{"compound": "orthorhombic CuIrTa", "space_group": "Imm2, orthorhombic", "method": "DFT-PBEsol", "K0 [GPa]": 259}
{"compound": "HfTaNi6", "space_group": "P-6m2", "method": "DFT-HSE06", "K0 [GPa]": 218}
{"compound": "tetragonal AlPtRhHf", "space_group": "I-4m2, tetragonal", "method": "PET-OMat-S (machine-learned potential)", "K0 [GPa]": 183}
{"compound": "PtCo2Pd", "space_group": "P4mm", "method": "EAM (force field)", "K0 [GPa]": 213}
{"compound": "rhombohedral W3MoSe12", "space_group": "R-3, rhombohedral", "method": "GFN1-xTB (tight binding)", "K0 [GPa]": 97}
{"compound": "tetragonal Na2RbKS2", "space_group": "P4mm, tetragonal", "method": "SOGGA11", "K0 [GPa]": 15}
{"compound": "tetragonal Al2GaBN4", "space_group": "I-4, tetragonal", "method": "PET-OMat-S (machine-learned potential)", "K0 [GPa]": 216}
{"compound": "orthorhombic AlIn4P3Sb2", "space_group": "Imm2, orthorhombic", "method": "DFT-PBEsol", "K0 [GPa]": 58}
{"compound": "ScZr2PdCu2Al3", "space_group": "Amm2", "method": "PET-OMAD-S (machine-learned potential)", "K0 [GPa]": 114}
{"compound": "orthorhombic Cu2Pd2Pt2FeCr", "space_group": "C222, orthorhombic", "method": "PET-OMat-S (machine-learned potential)", "remark": "not the ground state", "K0 [GPa]": 171}
{"compound": "Ag2TlBiCl6", "space_group": "R3", "method": "DFT-PBEsol", "K0 [GPa]": 29}
{"compound": "LaIr3Pt2", "space_group": "P6/mmm", "method": "DFT-r2SCAN", "K0 [GPa]": 226}